First-principles data

## ZnNiFe₂C [P4/mmm, tetragonal]
PET-OMat-S (machine-learned potential) results
modulus of rigidity (Hill average): 86.23 GPa
Young's modulus (Voigt–Reuss–Hill average): 224.9 GPa
elastic stiffness c11: 388.9 GPa
elastic stiffness c12: 123.7 GPa
elastic stiffness c13: 89.96 GPa
elastic stiffness c33: 343.1 GPa

## Ni₂Pt₃CoFe₂ [R3m, rhombohedral]
EAM (force field) results
modulus of rigidity (Hill average): 52.73 GPa
Young's modulus (Voigt–Reuss–Hill average): 143.8 GPa
elastic stiffness c11: 271.7 GPa
elastic stiffness c12: 145.1 GPa
elastic stiffness c13: 117.7 GPa
elastic stiffness c33: 275.4 GPa

## GaZnCu₂Te₄ [I4̄, tetragonal]
SevenNet-l3i5 (machine-learned potential) results
modulus of rigidity (Hill average): 16.92 GPa
Young's modulus (Voigt–Reuss–Hill average): 45.10 GPa
elastic stiffness c11: 56.87 GPa
elastic stiffness c12: 39.01 GPa
elastic stiffness c13: 38.72 GPa
elastic stiffness c33: 57.55 GPa

## ZnBe2S3 [Cc]
PET-MAD-S 1.6 (machine-learned potential) results
modulus of rigidity (Hill average): 53.43 GPa
Young's modulus (Voigt–Reuss–Hill average): 132.7 GPa
Poisson's ratio (Hill): 0.242
speed of sound (longitudinal, polycrystalline): 7.108 km s⁻¹
vt (polycrystal): 4.149 km s⁻¹
Debye temperature derived from elastic moduli: 543.5 K

## B₂AsSb [R3m, rhombohedral], fixed B₂PSb cell
r²SCAN results
modulus of rigidity (Hill average): 117.8 GPa
Young's modulus (Voigt–Reuss–Hill average): 282.5 GPa
elastic stiffness c11: 323.9 GPa
elastic stiffness c12: 76.41 GPa
elastic stiffness c13: 62.17 GPa

## In₈N₂AsP₃Sb₂ [C2, monoclinic]
SevenNet-0 (machine-learned potential) results
modulus of rigidity (Hill average): 14.38 GPa
Young's modulus (Voigt–Reuss–Hill average): 39.64 GPa
Poisson's ratio (Hill): 0.378
Vickers hardness HV from an empirical formula: 2.172 GPa
speed of sound (longitudinal, polycrystalline): 3.683 km s⁻¹
vt (polycrystal): 1.632 km s⁻¹

## AgCu [R-3m]
MEAM (force field) results
modulus of rigidity (Hill average): 44.80 GPa
Young's modulus (Voigt–Reuss–Hill average): 120.8 GPa
elastic stiffness c11: 179.4 GPa
elastic stiffness c12: 87.20 GPa
elastic stiffness c13: 111.2 GPa
elastic stiffness c33: 237.3 GPa

## In₂Ta₃Zr₃ [I4mm, tetragonal], fixed Ta₃Nb₃In₂ cell
MACE-MPA-0 (machine-learned potential) results
modulus of rigidity (Hill average): 46.40 GPa
Young's modulus (Voigt–Reuss–Hill average): 129.1 GPa
elastic stiffness c11: 282.6 GPa
elastic stiffness c12: 141.9 GPa
elastic stiffness c13: 168.1 GPa
elastic stiffness c33: 258.2 GPa

## GaCo₂La₂ [R3̄m, rhombohedral]
MACE-MPA-0 (machine-learned potential) results
modulus of rigidity (Hill average): 22.88 GPa
Young's modulus (Voigt–Reuss–Hill average): 60.13 GPa
elastic stiffness c11: 95.03 GPa
elastic stiffness c12: 26.64 GPa
elastic stiffness c13: 38.83 GPa
elastic stiffness c33: 86.10 GPa

## SnRhHfLi [F4̄3m, cubic]
LDA results
modulus of rigidity (Hill average): 77.03 GPa
Young's modulus (Voigt–Reuss–Hill average): 197.8 GPa
elastic stiffness c11: 217.6 GPa
elastic stiffness c12: 119.7 GPa
elastic stiffness c44: 104.4 GPa

## Lu₃Y₂LaO₉ [Cm, monoclinic]
MACE-MPA-0 (machine-learned potential) results
modulus of rigidity (Hill average): 56.51 GPa
Young's modulus (Voigt–Reuss–Hill average): 149.6 GPa
Poisson's ratio (Hill): 0.324
speed of sound (longitudinal, polycrystalline): 5.260 km s⁻¹
vt (polycrystal): 2.686 km s⁻¹
Debye temperature derived from elastic moduli: 372.4 K

## Cu₇Rh [P2/m, monoclinic]
PET-OMat-S (machine-learned potential) results
modulus of rigidity (Hill average): 52.40 GPa
Young's modulus (Voigt–Reuss–Hill average): 141.2 GPa
Poisson's ratio (Hill): 0.347
speed of sound (longitudinal, polycrystalline): 4.896 km s⁻¹
vt (polycrystal): 2.369 km s⁻¹
Debye temperature derived from elastic moduli: 344.6 K